Computed values

[PET-OMat-S (machine-learned potential)] SrPdS (space group I4₁md): lowest optical phonon frequency at Γ (imaginary shown as negative) = 60.01 cm⁻¹
[PBEsol] Mg₃ZnO₄ (space group Pmmm), +2% equibiaxial strain in (100): lowest optical phonon frequency at Γ (imaginary shown as negative) = 140.1 cm⁻¹, average ε_∞ = 3.687, n_avg (long-wavelength limit, mean over directions) = 1.920